First-principles data

monoclinic K2S7Sb4 (C2/c) was studied in r²SCAN+rVV10, where its net spin moment equals 0.00 μB/atom.
lacunar spinel GaS8Ti4 was studied in r2SCAN, where its net spin moment equals 0.00 μB/atom.